Relaxed structures from a DFT study of interstitial H near the interface of HfSiO4 on Si(001)

They can include metastable forms and reference structures, such as a clean host or a free molecule. Learned potentials proposed many of the starting structures, and made any amorphous part.

A periodic cell (H5Hf19O88Si123, charge -1), relaxed in r2SCAN:
235
Lattice="10.8885 0 0 0 10.8885 0 -1.2979 0.0441 32.6726" pbc="T T T"
O 3.559 6.833 0.036
O 1.106 3.911 0.12
O 9.265 1.512 0.187
H 8.064 5.498 0.216
Si 0.202 5.247 0.446
Si 4.804 5.803 0.442
Si 5.626 10.282 0.484
Si 8.051 2.546 0.569
Si 10.36 0.411 0.718
Si 2.533 7.936 0.742
Si 7.407 8.672 0.655
Si 2.215 2.888 0.79
Si 8.899 4.644 1.18
Si 6.497 1.272 1.797
Si 6.393 6.922 1.826
Si 3.816 4.168 1.897
Si 3.817 9.559 1.866
Si 9.188 9.601 1.878
Si 0.994 1.458 2.139
Si 1.087 6.717 2.07
Si 7.848 5.536 3.087
Si 2.447 0.018 3.242
Si 5.176 2.708 3.153
Si 10.461 2.958 3.216
Si 10.556 8.19 3.22
Si 7.876 0.055 3.307
Si 5.082 8.192 3.303
Si 2.482 5.422 3.408
Si 6.576 4.088 4.495
Si 3.807 1.392 4.585
Si 9.283 1.454 4.596
Si 9.199 6.816 4.561
Si 1.081 9.526 4.583
Si 6.506 9.546 4.625
Si 1.048 4.046 4.664
Si 3.81 6.826 4.707
Si 10.609 0.029 5.929
Si 7.893 2.758 5.945
Si 5.226 5.429 5.941
Si 10.592 5.478 5.947
Si 5.154 0.035 5.966
Si 2.449 2.722 5.988
Si 2.418 8.193 6
Si 7.871 8.168 5.963
Si 1.082 1.355 7.337
Si 6.529 1.4 7.306
Si 3.833 4.093 7.305
Si 9.241 4.119 7.326
Si 1.049 6.828 7.327
Si 6.535 6.801 7.347
Si 9.257 9.545 7.291
Si 3.792 9.564 7.343
Si 7.889 0.014 8.642
Si 2.45 5.464 8.641
Si 2.436 0.018 8.721
Si -0.282 2.741 8.679
Si 5.183 2.751 8.676
Si 7.897 5.457 8.721
Si -0.293 8.194 8.677
Si 5.156 8.18 8.69
Si 3.833 1.399 10.035
Si 9.222 1.37 10.025
Si 1.111 4.109 10.021
Si 3.777 6.814 10.043
Si 6.548 9.547 10.035
Si 6.519 4.092 10.073
Si 9.257 6.845 10.056
Si 1.068 9.523 10.06
Si 5.191 0.033 11.387
Si 7.858 2.697 11.423
Si 2.499 2.777 11.386
Si -0.246 5.482 11.375
Si 5.146 5.47 11.41
Si 2.426 8.162 11.433
Si 7.891 8.187 11.426
Si -0.312 10.892 11.378
Si 1.11 1.375 12.632
Si 9.255 4.11 12.668
Si 3.837 9.553 12.721
Si 6.495 1.351 12.85
Si 3.835 4.119 12.829
Si 1.075 6.801 12.828
Si 6.499 6.828 12.77
Si 9.237 9.556 12.804
Si -0.222 2.75 13.932
Si 2.446 0.037 14.006
Si 7.86 5.396 14.046
Si 5.173 8.243 14.146
Si 5.158 2.742 14.243
Si 2.474 5.471 14.208
Si -0.315 8.171 14.17
Si 7.856 10.861 14.216
Si 9.326 1.445 15.3
Si 1.061 4.031 15.423
Si 9.094 6.818 15.437
Si 1.158 9.563 15.409
Si 3.672 1.374 15.509
Si 6.609 4.07 15.58
Si 3.862 6.867 15.555
Si 6.527 9.491 15.691
Si -0.121 0.193 16.616
Si -0.493 5.296 16.587
Si 5.63 5.871 16.719
Si 8.364 2.963 16.798
Si 2.742 8.522 16.826
Si 4.902 10.785 16.828
Si 2.021 2.441 16.892
Si 7.327 7.539 16.891
O 9.367 4.199 17.259
O 0.906 1.273 17.391
O 3.854 9.635 17.538
H 9.987 10.333 17.631
O 0.33 6.173 17.68
O 5.361 0.816 18.115
O 8.209 2.038 18.105
H 5.259 5.519 18.112
O 2.077 8.202 18.291
O 2.389 2.979 18.375
O 7.632 7.529 18.507
Hf 0.585 7.158 19.317
O 3.153 0.635 19.623
Si 4.785 0.992 19.61
O -0.31 0.442 19.839
O 9.916 8.555 19.774
Hf 3.198 9.406 19.891
Hf 8.842 1.713 19.957
Hf 1.518 2.087 19.975
O 9.813 5.875 20.01
O -0.114 3.253 20.146
O 4.157 7.722 20.09
O 5.091 2.438 20.238
O 7.515 0.375 20.298
O 4.336 5.034 20.262
O 1.948 6.242 20.329
O 1.274 9.208 20.349
Hf 8.24 7.277 20.369
O 8.323 3.629 20.451
Si -0.227 9.834 20.511
O 5.205 10.528 20.472
Si 9.714 4.379 20.723
Si 3.519 6.361 20.74
Si 4.24 3.607 21.019
O 2.698 3.16 21.093
O 7.6 8.978 21.272
Si 6.626 10.354 21.442
O 7.043 6.217 21.659
O 1.39 0.938 21.885
O 9.343 1.653 22.103
O 3.178 9.756 22.053
O -0.626 9.894 22.072
O 9.961 4.722 22.298
O 3.625 6.567 22.32
O 9.294 7.35 22.346
O 4.902 3.866 22.51
O 6.924 0.564 22.649
O 5.741 9.24 22.61
Si 2.674 0.292 22.714
O 3.836 1.356 22.916
Si 8.031 1.66 23.121
Si 9.659 6.026 23.223
Hf 7.346 7.992 23.196
Hf -0.172 0.382 23.319
Hf 6.548 5.024 23.341
Hf 4.135 8.189 23.331
O 7.355 3.105 23.37
O 5.737 6.96 23.905
O 2.086 7.989 24.018
O 8.249 5.891 24.057
O 1.862 10.893 24.102
Hf 4.57 2.674 24.22
O 0.041 6.186 24.182
O 8.916 0.982 24.348
O 7.853 9.126 24.658
Si 1.345 6.815 24.878
O -0.223 10.003 24.949
O 5.675 1.269 24.993
O 5.618 4.378 25.157
O 2.436 5.651 25.193
O 3.988 9.201 25.171
O 2.997 3.104 25.333
Hf 1.771 9.423 25.732
Hf 8.878 10.304 25.795
Si 2.518 4.388 26.206
O 0.974 7.672 26.202
Si 5.917 1.083 26.561
Si 4.537 9.26 26.705
O 7.459 0.676 26.891
O -1.028 1.164 26.932
O 1.059 4.28 26.93
O 5.67 8.163 27.071
O 5.071 10.724 27.088
O 5.598 2.492 27.242
Hf 5.699 4.421 27.231
O 1.25 10.666 27.18
O 3.582 4.631 27.43
O 8.994 9.164 27.406
O 3.163 9.092 27.524
Si 0.241 0.781 27.809
O 7.617 4.702 27.754
O 1.145 2.027 28.399
Hf 8.441 1.077 28.646
Si 5.814 7.662 28.636
O 5.182 6.165 28.661
Hf 0.596 4.105 28.783
O 9.572 3.177 28.884
Si 8.497 8.882 28.913
Si 8.641 4.564 29.006
O 7.401 7.675 29.003
O 3.546 0.867 29.075
O -0.932 5.582 29.073
O -0.552 0.279 29.162
O 5.234 3.813 29.462
O 7.865 10.262 29.463
Si 2.316 1.716 29.594
O 7.127 2.048 29.635
O 1.635 5.737 29.602
O 4.933 8.603 29.587
Hf 3.673 5.07 29.71
Hf 3.371 9.808 29.709
O -1.063 8.512 29.827
O 2.406 3.329 29.902
O 1.64 8.806 29.954
O 7.702 4.465 30.34
Si 6.5 3.329 30.359
Hf 0.229 7.051 30.414
O 1.583 0.695 30.625
Hf 0.194 10.133 30.778
O 3.966 5.405 31.591
O 3.857 10.287 31.59
O -0.852 6.106 31.709
O 5.983 2.963 31.826
H 6.504 8.312 31.95
O -1.054 10.867 32.044
O 0.392 8.47 32.078
H 1.609 2.244 32.352

A periodic cell (H5Hf19O88Si123, charge -1), relaxed in r2SCAN:
235
Lattice="10.8885 0 0 0 10.8885 0 -1.2979 0.0441 32.6726" pbc="T T T"
O 1.309 3.936 0.011
O 3.507 6.791 -0.001
O 9.206 1.377 0.09
Si 0.281 5.163 0.443
Si 4.77 5.792 0.424
Si 5.61 10.29 0.458
Si 8.1 2.471 0.619
Si 7.396 8.705 0.61
Si 10.327 0.335 0.684
Si 2.515 7.915 0.727
Si 2.326 2.869 0.762
Si 9.386 4.102 1.692
Si 6.387 6.923 1.731
Si 6.46 1.273 1.786
H 9.03 6.712 1.836
Si 3.826 9.53 1.845
Si 3.86 4.16 1.925
Si 9.175 9.564 1.89
Si 1.036 1.406 2.032
Si 1.073 6.711 2.061
Si 8.158 5.761 2.778
Si 2.474 0.014 3.224
Si 5.245 2.756 3.197
Si 10.572 8.195 3.235
Si 7.854 0.044 3.276
Si 10.584 2.817 3.296
Si 5.106 8.157 3.275
Si 2.506 5.445 3.383
Si 6.686 4.212 4.421
Si 3.83 1.415 4.554
Si 9.214 1.429 4.622
Si 9.23 6.842 4.593
Si 1.094 9.542 4.569
Si 6.501 9.536 4.61
Si 1.081 4.103 4.677
Si 3.829 6.827 4.709
Si 5.151 0.038 5.948
Si 10.615 0.035 5.921
Si 7.855 2.807 5.928
Si 5.251 5.411 5.911
Si 2.454 2.717 5.974
Si 10.583 5.486 5.971
Si 2.429 8.206 5.987
Si 7.863 8.168 5.964
Si 1.078 1.365 7.332
Si 6.532 1.406 7.287
Si 3.834 4.111 7.284
Si 9.237 4.108 7.33
Si 1.062 6.838 7.322
Si 6.523 6.799 7.338
Si 3.797 9.569 7.338
Si 9.25 9.554 7.281
Si 7.884 0.023 8.636
Si 2.453 5.468 8.638
Si 2.435 0.022 8.711
Si -0.283 2.744 8.683
Si 5.175 2.753 8.654
Si 7.894 5.463 8.711
Si -0.293 8.203 8.665
Si 5.157 8.182 8.686
Si 3.83 1.407 10.025
Si 9.218 1.372 10.024
Si 1.109 4.117 10.018
Si 3.776 6.82 10.041
Si 9.254 6.852 10.045
Si 6.546 9.552 10.029
Si 6.512 4.096 10.058
Si 1.065 9.529 10.053
Si 5.188 0.04 11.379
Si 7.851 2.705 11.414
Si 2.497 2.783 11.38
Si -0.251 5.49 11.368
Si 5.145 5.473 11.404
Si 2.422 8.168 11.428
Si 7.889 8.192 11.42
Si -0.316 10.895 11.375
Si 1.106 1.381 12.627
Si 9.248 4.118 12.661
Si 3.833 9.561 12.715
Si 6.49 1.358 12.844
Si 3.833 4.124 12.825
Si 1.07 6.808 12.823
Si 6.498 6.832 12.764
Si 9.233 9.559 12.801
Si -0.227 2.757 13.925
Si 2.443 0.043 14.003
Si 7.856 5.403 14.045
Si 5.17 8.249 14.14
Si 5.155 2.747 14.241
Si 2.47 5.477 14.203
Si -0.32 8.176 14.168
Si 7.851 10.867 14.211
Si 9.322 1.452 15.295
Si 1.056 4.037 15.418
Si 9.09 6.824 15.438
Si 1.154 9.569 15.406
Si 3.667 1.381 15.508
Si 3.858 6.874 15.55
Si 6.605 4.075 15.578
Si 6.522 9.498 15.688
Si -0.126 0.2 16.611
Si -0.498 5.3 16.585
Si 5.625 5.877 16.716
Si 8.36 2.968 16.795
Si 2.737 8.527 16.824
Si 4.896 10.791 16.828
Si 2.015 2.448 16.891
Si 7.321 7.546 16.891
O 9.364 4.201 17.258
O 0.9 1.279 17.39
O 3.848 9.64 17.538
H 9.983 10.34 17.627
O 0.323 6.175 17.681
O 5.352 0.821 18.116
O 8.202 2.042 18.102
H 5.252 5.527 18.109
O 2.071 8.206 18.29
O 2.378 2.986 18.376
O 7.622 7.537 18.509
Hf 0.574 7.166 19.315
O 3.142 0.641 19.623
Si 4.774 0.998 19.61
O -0.322 0.45 19.84
O 9.905 8.561 19.776
Hf 3.187 9.412 19.887
Hf 8.829 1.72 19.956
Hf 1.505 2.093 19.973
O 9.801 5.884 20.011
O -0.126 3.26 20.148
O 4.145 7.729 20.098
O 5.08 2.444 20.239
O 7.501 0.383 20.301
O 4.321 5.042 20.26
O 1.934 6.25 20.332
O 1.263 9.218 20.344
O 8.311 3.636 20.449
Hf 8.23 7.287 20.371
Si -0.238 9.842 20.511
O 5.192 10.534 20.474
Si 9.701 4.386 20.722
Si 3.505 6.366 20.744
Si 4.228 3.614 21.017
O 2.687 3.164 21.094
O 7.59 8.987 21.277
Si 6.612 10.361 21.444
O 7.033 6.223 21.661
O 1.376 0.945 21.888
O 9.326 1.659 22.106
O 3.162 9.76 22.055
O -0.637 9.901 22.073
O 9.944 4.727 22.298
O 3.611 6.567 22.324
O 9.283 7.358 22.352
O 4.889 3.875 22.508
O 5.728 9.245 22.61
Si 2.656 0.294 22.717
O 6.905 0.572 22.653
O 3.824 1.353 22.922
Si 8.014 1.669 23.123
Si 9.648 6.031 23.225
Hf 7.335 8.002 23.202
Hf -0.191 0.39 23.321
Hf 6.537 5.036 23.34
Hf 4.12 8.194 23.328
O 7.336 3.113 23.369
O 5.726 6.966 23.906
O 2.072 7.991 24.021
O 8.238 5.897 24.061
O 1.843 10.897 24.105
Hf 4.558 2.679 24.212
O 0.034 6.181 24.181
O 8.897 0.994 24.352
O 7.832 9.144 24.661
Si 1.334 6.816 24.882
O 5.667 1.297 25.015
O -0.245 10.016 24.954
O 5.608 4.379 25.169
O 2.43 5.658 25.207
O 3.973 9.21 25.162
O 2.989 3.108 25.329
Hf 1.745 9.427 25.735
Hf 8.857 10.319 25.806
Si 2.51 4.386 26.21
O 0.952 7.675 26.2
Si 5.9 1.091 26.581
Si 4.52 9.263 26.695
O 7.437 0.678 26.92
O -1.065 1.172 26.947
O 1.052 4.278 26.932
O 5.648 8.161 27.063
O 5.051 10.725 27.085
Hf 5.697 4.42 27.23
O 1.197 10.639 27.205
O 5.603 2.49 27.294
O 3.576 4.61 27.439
O 8.976 9.159 27.401
O 3.143 9.096 27.51
O 7.616 4.71 27.734
Si 0.201 0.778 27.82
O 1.12 2.02 28.392
O 5.175 6.148 28.645
Si 5.796 7.652 28.625
Hf 8.402 1.092 28.685
Hf 0.587 4.101 28.785
O 9.557 3.197 28.886
Si 8.478 8.878 28.908
Si 8.639 4.594 28.988
O 7.381 7.67 28.994
O 3.525 0.855 29.051
O -0.932 5.603 29.054
O -0.594 0.293 29.178
O 5.245 3.813 29.53
O 7.84 10.256 29.461
Si 2.298 1.702 29.578
O 1.615 5.721 29.623
O 4.906 8.582 29.579
Hf 3.663 5.049 29.707
Hf 3.351 9.796 29.694
O 7.151 2.072 29.763
O -1.079 8.496 29.817
O 2.396 3.313 29.891
O 1.63 8.783 29.949
O 7.712 4.543 30.326
Si 6.534 3.394 30.428
Hf 0.188 7.013 30.433
O 1.562 0.68 30.605
Hf 0.188 10.1 30.751
O 3.952 5.388 31.584
O 3.836 10.305 31.565
O -0.934 6.065 31.716
H 6.534 8.388 31.904
O 6.098 3.175 31.955
O -1.053 10.797 32.036
O 0.36 8.437 32.066
H 1.776 2.18 32.389

A periodic cell (H5Hf19O88Si123, charge -1), relaxed in r2SCAN:
235
Lattice="10.8885 0 0 0 10.8885 0 -1.2979 0.0441 32.6726" pbc="T T T"
O 9.249 1.467 0.125
O 3.506 6.771 0.075
Si 0.327 5.129 0.351
Si 4.782 5.78 0.438
Si 5.611 10.251 0.473
Si 8.126 2.556 0.644
Si 7.417 8.663 0.641
Si 10.332 0.374 0.689
Si 2.31 2.833 0.735
Si 2.427 7.847 0.772
Si 6.486 1.265 1.755
Si 9.373 4.207 1.753
Si 6.422 6.878 1.791
Si 3.796 9.499 1.829
Si 3.844 4.138 1.897
Si 9.166 9.616 1.891
Si 1.038 1.407 2.052
Si 0.933 6.578 2.127
H 10.718 5.598 2.907
Si 5.196 2.689 3.143
Si 7.873 5.495 3.072
Si 10.546 8.251 3.21
Si 2.476 10.886 3.224
Si 7.837 0.059 3.279
Si 10.577 2.833 3.296
Si 5.108 8.17 3.271
Si 2.537 5.424 3.365
Si 6.551 4.107 4.491
Si 9.195 6.841 4.523
Si 3.806 1.395 4.569
Si 9.226 1.425 4.61
Si 6.491 9.547 4.612
Si 1.07 9.56 4.571
Si 1.083 4.117 4.657
Si 3.823 6.833 4.687
Si 10.611 0.046 5.934
Si 7.875 2.787 5.944
Si 5.211 5.441 5.944
Si 10.572 5.508 5.921
Si 7.863 8.173 5.943
Si 5.14 0.036 5.953
Si 2.435 2.724 5.968
Si 2.413 8.207 5.969
Si 1.073 1.376 7.339
Si 6.516 1.407 7.292
Si 3.813 4.103 7.293
Si 9.243 4.138 7.315
Si 1.042 6.843 7.305
Si 6.528 6.816 7.338
Si 3.78 9.569 7.331
Si 9.242 9.556 7.275
Si 7.879 0.027 8.631
Si 2.434 5.478 8.629
Si 2.428 0.026 8.711
Si -0.29 2.761 8.677
Si 5.167 2.759 8.66
Si 7.891 5.472 8.708
Si -0.298 8.21 8.66
Si 5.146 8.19 8.681
Si 3.823 1.409 10.026
Si 9.211 1.384 10.015
Si 1.099 4.128 10.017
Si 3.765 6.826 10.033
Si 9.251 6.86 10.042
Si 6.536 9.56 10.025
Si 6.509 4.104 10.056
Si 1.058 9.535 10.051
Si -0.323 0.017 11.368
Si 5.181 0.046 11.38
Si 7.846 2.712 11.412
Si 2.489 2.79 11.377
Si -0.257 5.499 11.369
Si 5.136 5.481 11.398
Si 2.415 8.175 11.425
Si 7.882 8.2 11.414
Si 1.099 1.388 12.624
Si 9.244 4.124 12.66
Si 3.827 9.566 12.714
Si 6.485 1.365 12.842
Si 3.826 4.131 12.821
Si 1.065 6.815 12.823
Si 6.49 6.84 12.759
Si 9.228 9.569 12.795
Si -0.232 2.764 13.926
Si 2.436 0.05 14
Si 7.85 5.41 14.04
Si 5.165 8.254 14.138
Si 5.149 2.755 14.238
Si 2.465 5.484 14.201
Si -0.325 8.185 14.164
Si 7.846 10.874 14.208
Si 9.316 1.458 15.294
Si 1.053 4.044 15.418
Si 9.085 6.831 15.433
Si 1.149 9.575 15.403
Si 3.663 1.387 15.505
Si 3.854 6.88 15.549
Si 6.6 4.083 15.575
Si 6.519 9.503 15.685
Si -0.131 0.205 16.609
Si -0.502 5.309 16.582
Si 5.622 5.884 16.715
Si 8.356 2.974 16.794
Si 2.733 8.534 16.822
Si 4.893 10.796 16.823
Si 2.011 2.453 16.889
Si 7.319 7.552 16.89
O 9.359 4.21 17.254
O 0.895 1.284 17.384
O 3.845 9.647 17.532
H 9.978 10.347 17.627
O 0.319 6.185 17.677
O 5.353 0.825 18.112
O 8.204 2.05 18.103
H 5.248 5.531 18.107
O 2.069 8.214 18.288
O 2.377 2.988 18.374
O 7.625 7.542 18.507
Hf 0.577 7.171 19.314
O 3.146 0.645 19.622
Si 4.778 1.002 19.608
O -0.316 0.455 19.841
O 9.909 8.567 19.776
Hf 3.191 9.417 19.889
Hf 8.835 1.725 19.957
Hf 1.511 2.098 19.978
O 9.805 5.888 20.01
O -0.12 3.265 20.147
O 4.15 7.733 20.088
O 5.085 2.449 20.233
O 7.507 0.388 20.3
O 4.327 5.046 20.254
O 1.94 6.254 20.326
O 1.267 9.22 20.347
O 8.316 3.64 20.449
Hf 8.234 7.292 20.37
Si -0.234 9.846 20.513
O 5.198 10.54 20.473
Si 9.707 4.391 20.722
Si 3.512 6.372 20.737
Si 4.235 3.62 21.013
O 2.694 3.169 21.094
O 7.596 8.992 21.276
Si 6.618 10.366 21.444
O 7.039 6.227 21.658
O 1.384 0.949 21.89
O 9.333 1.664 22.104
O 3.167 9.761 22.054
O -0.631 9.907 22.075
O 9.95 4.733 22.298
O 3.62 6.575 22.317
O 9.29 7.363 22.35
O 4.899 3.88 22.503
O 5.734 9.251 22.609
Si 2.666 0.297 22.718
O 6.914 0.577 22.652
O 3.837 1.352 22.917
Si 8.023 1.674 23.123
Si 9.655 6.037 23.225
Hf 7.344 8.009 23.203
Hf -0.182 0.394 23.324
Hf 6.544 5.042 23.338
Hf 4.128 8.198 23.329
O 7.341 3.117 23.368
O 5.734 6.971 23.905
O 2.084 7.99 24.027
O 8.244 5.905 24.058
O 1.853 10.9 24.107
Hf 4.577 2.678 24.206
O 0.041 6.187 24.181
O 8.908 1.005 24.354
O 7.842 9.155 24.656
Si 1.342 6.815 24.886
O 5.682 1.296 25.015
O -0.236 10.023 24.956
O 5.616 4.382 25.163
O 2.434 5.654 25.21
O 3.983 9.217 25.16
O 3.006 3.104 25.318
Hf 1.754 9.428 25.74
Hf 8.866 10.329 25.809
Si 2.522 4.376 26.206
O 0.961 7.675 26.204
Si 5.912 1.094 26.582
Si 4.53 9.266 26.693
O 7.45 0.689 26.924
O 1.063 4.25 26.922
O -1.051 1.164 26.961
O 5.656 8.16 27.056
O 5.066 10.726 27.086
Hf 5.705 4.42 27.224
O 1.198 10.621 27.222
O 5.608 2.491 27.295
O 3.584 4.6 27.437
O 8.975 9.16 27.395
O 3.153 9.097 27.508
O 7.628 4.707 27.711
Si 0.209 0.765 27.84
O 1.133 2.006 28.407
O 5.183 6.145 28.635
Si 5.802 7.649 28.618
Hf 8.411 1.096 28.694
Hf 0.6 4.09 28.777
O 9.568 3.198 28.877
Si 8.478 8.882 28.902
Si 8.658 4.601 28.959
O -0.91 5.607 28.988
O 7.387 7.67 28.989
O 3.542 0.848 29.065
O -0.59 0.289 29.2
O 5.266 3.816 29.53
O 7.837 10.257 29.457
Si 2.311 1.69 29.592
O 1.642 5.717 29.586
O 4.911 8.575 29.574
Hf 3.678 5.041 29.707
Hf 3.357 9.79 29.701
O 7.172 2.079 29.784
O -1.077 8.505 29.806
O 2.411 3.303 29.904
O 1.633 8.77 29.941
O 7.736 4.563 30.302
Si 6.559 3.413 30.43
Hf 0.221 7.026 30.367
O 1.581 0.65 30.608
Hf 0.188 10.084 30.776
O 3.953 5.413 31.583
O -0.864 6.01 31.62
O 3.862 10.268 31.574
H 6.546 8.312 31.94
O 6.121 3.224 31.96
O -1.061 10.802 32.045
O 0.354 8.391 32.05
H 1.792 2.111 32.411
O -0.036 3.868 32.591

A periodic cell (H5Hf19O88Si123, charge -1), relaxed in r2SCAN:
235
Lattice="10.8885 0 0 0 10.8885 0 -1.2979 0.0441 32.6726" pbc="T T T"
O 9.263 1.437 0.139
O 1.265 3.953 0.059
O 3.666 6.861 0.089
H 7.813 5.87 0.28
Si 4.874 5.776 0.422
Si 0.278 5.214 0.469
Si 5.615 10.263 0.481
Si 8.122 2.513 0.636
Si 7.478 8.753 0.562
Si 10.368 0.367 0.714
Si 2.597 7.942 0.742
Si 2.338 2.917 0.774
Si 6.892 6.611 1.287
Si 9.37 4.178 1.737
Si 6.493 1.264 1.78
Si 3.873 4.209 1.941
Si 3.88 9.513 1.912
Si 9.199 9.607 1.911
Si 1.085 1.429 2.046
Si 1.13 6.74 2.058
Si 7.944 5.5 3.09
Si 2.496 0.008 3.232
Si 5.211 2.721 3.165
Si 5.25 8.047 3.173
Si 10.58 8.193 3.222
Si 7.85 0.041 3.309
Si 10.614 2.843 3.289
Si 2.527 5.472 3.421
Si 6.577 4.136 4.501
Si 3.823 1.409 4.583
Si 9.233 1.448 4.609
Si 9.208 6.844 4.572
Si 1.095 9.55 4.575
Si 6.46 9.514 4.587
Si 1.092 4.125 4.69
Si 3.866 6.91 4.675
Si 10.618 0.051 5.922
Si 5.212 5.471 5.933
Si 5.167 0.039 5.953
Si 2.456 2.733 5.987
Si 7.886 2.804 5.955
Si 10.587 5.513 5.967
Si 2.434 8.215 5.99
Si 7.86 8.2 5.951
Si 1.083 1.376 7.338
Si 6.525 1.419 7.297
Si 3.833 4.124 7.298
Si 9.247 4.141 7.34
Si 6.54 6.822 7.341
Si 1.061 6.863 7.327
Si 3.797 9.587 7.34
Si 9.25 9.57 7.28
Si 7.887 0.04 8.638
Si 2.448 5.488 8.641
Si 2.44 0.036 8.719
Si -0.279 2.759 8.686
Si 5.18 2.773 8.667
Si 7.895 5.481 8.723
Si -0.295 8.221 8.671
Si 5.16 8.2 8.686
Si 3.832 1.422 10.032
Si 9.22 1.389 10.027
Si 1.111 4.133 10.022
Si 3.779 6.836 10.043
Si 6.547 9.569 10.032
Si 6.514 4.113 10.07
Si 9.255 6.872 10.054
Si 1.066 9.544 10.058
Si -0.315 0.022 11.379
Si 5.188 0.054 11.384
Si 7.853 2.718 11.421
Si 2.498 2.798 11.386
Si -0.249 5.506 11.373
Si 5.143 5.489 11.411
Si 2.424 8.183 11.431
Si 7.887 8.21 11.427
Si 1.107 1.395 12.631
Si 9.251 4.132 12.665
Si 3.834 9.574 12.72
Si 6.492 1.37 12.849
Si 3.833 4.137 12.831
Si 1.073 6.821 12.828
Si 6.496 6.848 12.77
Si 9.235 9.575 12.806
Si -0.226 2.77 13.931
Si 2.443 0.056 14.007
Si 7.856 5.415 14.046
Si 5.169 8.262 14.145
Si 5.155 2.759 14.245
Si 2.469 5.488 14.209
Si -0.319 8.189 14.171
Si 7.852 10.88 14.216
Si 9.323 1.463 15.3
Si 1.058 4.047 15.425
Si 9.091 6.835 15.439
Si 1.155 9.58 15.409
Si 3.668 1.39 15.513
Si 6.606 4.086 15.581
Si 3.858 6.884 15.553
Si 6.524 9.508 15.692
Si -0.125 0.209 16.616
Si -0.499 5.31 16.587
Si 5.626 5.888 16.718
Si 8.361 2.978 16.8
Si 2.737 8.535 16.827
Si 4.897 10.797 16.83
Si 2.016 2.457 16.897
Si 7.323 7.555 16.892
O 9.363 4.213 17.262
O 0.9 1.288 17.395
O 3.85 9.646 17.539
H 9.982 10.348 17.629
O 0.323 6.187 17.68
O 5.354 0.825 18.119
O 8.205 2.049 18.105
H 5.254 5.537 18.111
O 2.072 8.213 18.292
O 2.38 2.991 18.382
O 7.623 7.542 18.509
Hf 0.575 7.171 19.318
O 3.142 0.642 19.625
Si 4.774 0.999 19.613
O -0.322 0.451 19.843
O 9.904 8.564 19.777
Hf 3.188 9.413 19.892
Hf 8.829 1.721 19.961
Hf 1.506 2.092 19.977
O 9.803 5.885 20.011
O -0.126 3.259 20.148
O 4.146 7.729 20.098
O 5.08 2.445 20.239
O 7.5 0.384 20.302
O 4.32 5.041 20.256
O 1.934 6.252 20.332
O 1.262 9.218 20.347
Hf 8.231 7.287 20.371
O 8.312 3.637 20.451
Si -0.239 9.843 20.515
O 5.192 10.534 20.475
Si 9.703 4.387 20.722
Si 3.506 6.366 20.742
Si 4.227 3.614 21.015
O 2.687 3.163 21.098
O 7.59 8.986 21.277
Si 6.612 10.36 21.445
O 7.033 6.222 21.659
O 1.377 0.942 21.892
O 9.326 1.657 22.11
O 3.16 9.755 22.056
O -0.637 9.9 22.075
O 9.946 4.727 22.297
O 3.613 6.562 22.323
O 9.283 7.357 22.352
O 4.892 3.874 22.505
O 5.728 9.242 22.609
Si 2.657 0.29 22.72
O 6.907 0.567 22.655
O 3.83 1.345 22.916
Si 8.015 1.664 23.128
Si 9.648 6.03 23.225
Hf 7.335 8 23.202
Hf -0.189 0.385 23.327
Hf 6.537 5.033 23.338
Hf 4.121 8.19 23.328
O 7.334 3.107 23.371
O 5.726 6.962 23.905
O 2.074 7.985 24.022
O 8.237 5.894 24.059
O 1.846 10.893 24.109
Hf 4.568 2.67 24.205
O 0.032 6.18 24.182
O 8.899 0.988 24.357
O 7.832 9.136 24.664
Si 1.336 6.808 24.88
O 5.675 1.288 25.01
O -0.243 10.007 24.954
O 5.609 4.374 25.162
O 2.428 5.644 25.195
O 3.975 9.204 25.161
O 2.99 3.093 25.311
Hf 1.749 9.416 25.74
Hf 8.86 10.308 25.811
Si 2.509 4.369 26.193
O 0.959 7.662 26.202
Si 5.902 1.085 26.577
Si 4.522 9.26 26.694
O 7.435 0.664 26.921
O 1.05 4.255 26.916
O -1.067 1.153 26.955
O 5.659 8.167 27.061
O 5.041 10.728 27.082
Hf 5.701 4.414 27.222
O 1.186 10.611 27.215
O 5.607 2.484 27.288
O 3.574 4.592 27.421
O 8.981 9.15 27.409
O 3.147 9.086 27.51
O 7.62 4.703 27.722
Si 0.195 0.755 27.831
O 1.115 1.998 28.392
O 5.177 6.135 28.618
Si 5.799 7.638 28.617
Hf 8.397 1.082 28.687
Hf 0.582 4.087 28.769
O 9.555 3.19 28.877
Si 8.473 8.872 28.913
Si 8.636 4.586 28.98
O -0.937 5.596 29.048
O 7.383 7.658 28.991
O 3.517 0.834 29.066
O -0.6 0.281 29.194
O 5.249 3.805 29.523
O 7.827 10.248 29.459
Si 2.29 1.687 29.582
O 1.6 5.715 29.605
O 4.904 8.554 29.581
Hf 3.651 5.028 29.677
Hf 3.356 9.776 29.705
O 7.154 2.066 29.768
O -1.09 8.497 29.834
O 2.387 3.303 29.871
O 1.622 8.784 29.923
O 7.713 4.538 30.318
Si 6.535 3.392 30.428
Hf 0.178 7.01 30.414
O 1.555 0.683 30.627
Hf 0.195 10.094 30.769
O 3.879 5.323 31.549
O 3.84 10.266 31.585
O -0.936 6.082 31.722
H 6.678 8.693 31.83
O 6.109 3.165 31.957
O 0.433 8.41 32.062
O -1.045 10.777 32.065
H 1.776 2.258 32.373
